First-principles data

NaH2I (Pmmn)
functional: HLE16
remark: doubtful
mh* (harmonic average over directions): 2.034 mₑ

barium gallium oxide Ba2Ga2O5 (Imma, No. 74)
functional: HSE
remark: doubtful
mh* (harmonic average over directions): 1.319 mₑ

BeMg3Te3S (Cm, No. 8)
functional: GGA-PBEsol
mh* (harmonic average over directions): 0.431 mₑ
VRH shear modulus G: 17.27 GPa
Young's modulus E in the Hill approximation: 46.05 GPa
VRH Poisson's ratio: 0.333
longitudinal acoustic velocity (polycrystalline average): 4.275 km s⁻¹

potassium indium bismuth iodide K2InBiI6 (R-3, No. 148)
functional: r²SCAN
mh* (harmonic average over directions): 0.217 mₑ

CsRbS2 (Pmc21)
functional: r²SCAN
mh* (harmonic average over directions): 1.081 mₑ

cesium thallium indium chloride CsTlIn2Cl4 (P2/m, No. 10)
functional: r²SCAN
remark: doubtful
mh* (harmonic average over directions): 1.495 mₑ

ordered Cs1.5K0.5AgAs (Pm, No. 6)
functional: HLE16
mh* (harmonic average over directions): 2.723 mₑ

ordered Sc0.5Al0.25Ga0.25N (C2/m, No. 12)
functional: r²SCAN+SOC
mh* (harmonic average over directions): 0.614 mₑ

rubidium mercury phosphide Rb4HgP2 (R-3m, No. 166)
functional: r²SCAN+SOC
mh* (harmonic average over directions): 2.054 mₑ

BaBiSbO6 (P312, No. 149)
functional: r²SCAN
remark: doubtful
mh* (harmonic average over directions): 5.186 mₑ

AgAlSSe (I2_12_12_1, No. 24)
functional: GGA-PBEsol
remark: doubtful
mh* (harmonic average over directions): 0.538 mₑ

NaHTe (C2, No. 5)
functional: GGA-PBEsol
remark: doubtful
mh* (harmonic average over directions): 1.074 mₑ

RbNa2OCl (P4/mbm, No. 127)
functional: LDA (VWN)
remark: doubtful
mh* (harmonic average over directions): 1.313 mₑ

rubidium sodium rhodium bromide Rb2NaRhBr6 (P-3m1, No. 164)
functional: LDA
mh* (harmonic average over directions): 2.678 mₑ

AgCd2InSe2S2 (Fmm2)
functional: r²SCAN+D3(BJ)
mh* (harmonic average over directions): 0.348 mₑ

ordered RhBiSe0.5S0.5 (P2_1, No. 4)
functional: TASK
remark: doubtful
mh* (harmonic average over directions): 0.327 mₑ

lanthanum yttrium oxide La5YO9 (P31m, No. 157)
functional: GGA-PBEsol
mh* (harmonic average over directions): 2.292 mₑ
VRH shear modulus G: 43.56 GPa
Young's modulus E in the Hill approximation: 117.2 GPa
stiffness matrix element C11: 217.4 GPa
stiffness matrix element C12: 132.3 GPa

SrCdSSe (R3m)
functional: TM
mh* (harmonic average over directions): 0.569 mₑ

In2GeTe (I-42d)
functional: mBJ
mh* (harmonic average over directions): 0.092 mₑ

ordered In0.5Ga0.25Al0.25Sb (P-4m2, No. 115)
functional: r²SCAN
mh* (harmonic average over directions): 0.074 mₑ
VRH shear modulus G: 27.14 GPa
Young's modulus E in the Hill approximation: 68.72 GPa
stiffness matrix element C11: 89.92 GPa
stiffness matrix element C12: 20.30 GPa

beryllium zinc telluride BeZnTe2 (Cm, No. 8)
functional: GLLB-SC
mh* (harmonic average over directions): 0.300 mₑ

ordered MgS0.25Se0.25Te0.5 (R3m, No. 160)
functional: GGA-PBEsol
mh* (harmonic average over directions): 0.478 mₑ

MgGe2O5 (Cmcm, No. 63)
functional: HSE
remark: doubtful
mh* (harmonic average over directions): 1.250 mₑ

barium gold tin selenide BaAu2SnSe4 (I222, No. 23)
functional: rSCAN
mh* (harmonic average over directions): 0.545 mₑ

Ga2SeTe2 (Imm2, No. 44)
functional: r²SCAN
remark: doubtful
mh* (harmonic average over directions): 0.426 mₑ

NaLi2I3Br6 (C2/m, No. 12)
functional: HSE
mh* (harmonic average over directions): 1.304 mₑ
highest Gamma-point phonon wavenumber of the calculated cell: 215.5 cm-1

ordered Mg0.4Zn0.4Cd0.2S0.4Te0.6 (Cm, No. 8)
functional: LDA
mh* (harmonic average over directions): 0.445 mₑ

rubidium potassium thallium chloride Rb2KTlCl4 (P2/m, No. 10)
functional: GGA-PBEsol
remark: doubtful
mh* (harmonic average over directions): 1.728 mₑ

ordered In0.5Ga0.25Al0.25Se (C2, No. 5)
functional: MN15-L
mh* (harmonic average over directions): 0.553 mₑ

BaRaCaWO6 (F-43m, No. 216)
functional: vdW-DF2
remark: doubtful
mh* (harmonic average over directions): 2.098 mₑ

ordered Sn0.2Ge0.8S0.4Te0.6 (Cm, No. 8)
functional: r²SCAN-L
remark: doubtful: it relaxed to a cell whose proportions differ from the given one's by over 8%
mh* (harmonic average over directions): 0.363 mₑ

cesium silver bromide CsAgBr2 (R-3m, No. 166)
functional: r²SCAN
remark: doubtful
mh* (harmonic average over directions): 1.148 mₑ